Crystal, Space group, System, Functional, Work function φ [eV]
La-Au compound LaAu, Pm-3m, (2 1 1) surface plane, DFT (PBE), 2.84
calcium copper antimonide CaCuSb, P4/nmm, (0 0 1) surface plane, DFT (r2SCAN), 2.39